First-principles data

Calculations on a neutral S atom on N's site in hydrogen-terminated GaN(0001) surface (H on three top atoms in four, 1.05 nm² cell) with RPBE//r2SCAN+rVV10 (remark: r2SCAN+rVV10 missed its lab check; the polar slab has an unscreened field; the reference has a trapped carrier, so it depends on that one's depth) yield an E(layer 2) − E(layer 6) of -1.29 eV and a layer-6-to-layer-4 segregation energy, negative values favour segregation of -0.43 eV.